[r2SCAN] trigonal KYMgCl6 (P312, no. 149): crystallographic density Dx = 2.28 g/cm³, formation energy ΔEcp relative to the most competing phases = 3 meV atom⁻¹, cohesive energy = 4.03 eV atom⁻¹
[r2SCAN] cubic Ta7Ni16Be6 (Fm-3m, no. 225): crystallographic density Dx = 11.20 g/cm³, formation energy ΔEcp relative to the most competing phases = 46 meV atom⁻¹, cohesive energy = 5.61 eV atom⁻¹, Fermi-level density of states = 0.73 per eV per atom
[PBE] trigonal Cs3MoF6 (P-31c, no. 163): crystallographic density Dx = 3.83 g/cm³, formation energy ΔEcp relative to the most competing phases = 12 meV atom⁻¹, cohesive energy = 4.15 eV atom⁻¹
[r2SCAN] trigonal Eu2CCl2 (P-3m1, no. 164): crystallographic density Dx = 5.08 g/cm³, formation energy ΔEcp relative to the most competing phases = 440 meV atom⁻¹, cohesive energy = 4.24 eV atom⁻¹
[r2SCAN] trigonal Li5CuTl2Pb (P3m1, no. 156), nonmagnetic calculation: crystallographic density Dx = 7.27 g/cm³, cohesive energy = 2.33 eV atom⁻¹, Fermi-level density of states = 0.24 per eV per atom
[r2SCAN+U] hexagonal BaCrO3 (P63/mmc, no. 194): crystallographic density Dx = 5.75 g/cm³, Fermi-level density of states = 0.37 per eV per atom
[r2SCAN+U] Li7Fe2O9 (P1): crystallographic density Dx = 3.44 g/cm³, formation energy ΔEcp relative to the most competing phases = 76 meV atom⁻¹
[r2SCAN] tetragonal NaLi2Mg3N3 (I-4m2, no. 119): crystallographic density Dx = 2.53 g/cm³, formation energy ΔEcp relative to the most competing phases = 129 meV atom⁻¹, cohesive energy = 3.21 eV atom⁻¹
[r2SCAN+rVV10] tetragonal Li2SrAs (P4/nmm, no. 129): crystallographic density Dx = 3.01 g/cm³, formation energy ΔEcp relative to the most competing phases = 69 meV atom⁻¹, cohesive energy = 2.91 eV atom⁻¹, Fermi-level density of states = 0.19 per eV per atom
[r2SCAN+rVV10] tetragonal Ba4Fe2Te4Br5 (I4/m, no. 87): crystallographic density Dx = 5.03 g/cm³, formation energy ΔEcp relative to the most competing phases = 78 meV atom⁻¹, cohesive energy = 4.07 eV atom⁻¹
[r2SCAN+U+rVV10] monoclinic ordered TlTiBr0.5Cl2.5 (C2, no. 5): crystallographic density Dx = 4.84 g/cm³, formation energy ΔEcp relative to the most competing phases = 11 meV atom⁻¹
[r2SCAN+rVV10] BeHF (C2/m): crystallographic density Dx = 1.59 g/cm³, cohesive energy = 4.09 eV atom⁻¹